crystal	symmetry	method	result	experiment
Sc7V9O24	P1	r2SCAN+U with independent particles and r2SCAN+U's gap, at long wavelengths	long-wave birefringence by independent particles 0.083; long-wave refractive index by independent particles 2.29	-
monoclinic NaSbS2	No. 12	r2SCAN with independent particles and HSE06's gap, at long wavelengths	long-wave birefringence by independent particles 3.051; long-wave refractive index by independent particles 4.23	-
tetragonal Cu2HgSiS4	No. 121	r2SCAN+rVV10 with independent particles and HSE06's gap, at long wavelengths	long-wave birefringence by independent particles 0.072; long-wave refractive index by independent particles 2.71	-
orthorhombic Ca5In2Sb6	No. 55	r2SCAN+rVV10 with independent particles and HSE06's gap, at long wavelengths	long-wave birefringence by independent particles 0.390; long-wave refractive index by independent particles 3.54	-
Hg2CdTe3	Cc	r2SCAN with independent particles and HSE06's gap, at long wavelengths	long-wave birefringence by independent particles 0.010; long-wave refractive index by independent particles 3.22	-
orthorhombic Sr3AlSb3	No. 64	an independent-particle absorption spectrum (r2SCAN+rVV10, shifted to G0W0's gap)	long-wave birefringence by independent particles 0.100; spread of the onset of absorption between polarisations 0.12 eV; long-wave refractive index by independent particles 2.93; electronic permittivity by independent particles 8.58; calculated height of the onset of absorption above the band gap 0.43 eV	-
Li2BaTe2	P-3m1	r2SCAN+rVV10 with independent particles and HSE06's gap, at long wavelengths	long-wave birefringence by independent particles 0.022; long-wave refractive index by independent particles 2.27	-
monoclinic LuWO4	No. 13	r2SCAN+U with independent particles and r2SCAN+U's gap, at long wavelengths	long-wave birefringence by independent particles 0.140; long-wave refractive index by independent particles 2.24	-
rhombohedral Cd2SiO4	No. 148	r2SCAN with independent particles and HSE06's gap, at long wavelengths	long-wave birefringence by independent particles 0.024; long-wave refractive index by independent particles 1.71	Cd2SiO4 (Fddd): size of the birefringence = 0.014 (at 589 nm)
1T-HfS2	P-3m1	r2SCAN with independent particles and HSE06's gap, at long wavelengths	long-wave birefringence by independent particles 0.363; long-wave refractive index by independent particles 2.75	refractive index = 2.49
paraelectric SrBi4Ti4O15	-	r2SCAN with independent particles and HSE06's gap, at long wavelengths	long-wave birefringence by independent particles 0.049; long-wave refractive index by independent particles 2.44	-
monoclinic LiZnGaSe3	No. 8	r2SCAN+rVV10 with independent particles and HSE06's gap, at long wavelengths	long-wave birefringence by independent particles 0.013; long-wave refractive index by independent particles 2.39	-
orthorhombic MgGe2O5	No. 55	r2SCAN with independent particles and HSE06's gap, at long wavelengths	long-wave birefringence by independent particles 0.041; long-wave refractive index by independent particles 1.82	-
monoclinic Cu2GeS3	No. 9	an independent-particle absorption spectrum (r2SCAN, shifted to HSE06's gap)	long-wave birefringence by independent particles 0.117; spread of the onset of absorption between polarisations 0.12 eV; long-wave refractive index by independent particles 3.08; electronic permittivity by independent particles 9.47; calculated height of the onset of absorption above the band gap 0.05 eV	-
chalcopyrite-type CuPN2	-	r2SCAN with independent particles and HSE06's gap, at long wavelengths	long-wave birefringence by independent particles 0.021; long-wave refractive index by independent particles 2.30	-
Cu(IO3)2	P21	r2SCAN+U with independent particles and r2SCAN+U's gap, at long wavelengths	long-wave birefringence by independent particles 0.257; long-wave refractive index by independent particles 2.17	refractive index = 1.94 (α, single crystal, at 589 nm, middle principal value)